Compound  System  Method  Remark  Result
β-Si₃N₄(0001) substrate with reactive-site densities of 6.0 NH₂/nm² and 6.0 NH/nm²  reaction N-H* + SiH(NMe2)3 → N-SiH(NMe2)2* + HNMe2 (first ligand exchange), in-plane supercell area 1.50 nm²  ωB97M-V//r2SCAN+rVV10 with a CCSD(T) cluster correction  r2SCAN+rVV10 missed its lab check on barriers  activation barrier (from the adsorbed state) 1.57 eV; transition-state energy (relative to the separated reactants) 0.90 eV; reverse barrier (from the adsorbed products) 1.86 eV; overall barrier (largest rise from any state to a later one, desorption included) 1.57 eV
amorphous SiO₂ with 4.1 OH/nm²  reaction O-H* + Mo(C6H6)2 → O-Mo(C6H6)(C6H6·H)* at a full inhibitor layer of (dimethylamino)trimethylsilane (bound by SiMe3(NMe2) + H* → SiC3H9* + C2H7N; 2.8 per nm²), in-plane cell area 1.45 nm²  r2SCAN+rVV10  not checked against measurements; a spectator ligand has slipped on or left its metal; one patch of a glass that a learned potential made; the slab has a lower form  activation barrier (from the adsorbed state) 3.39 eV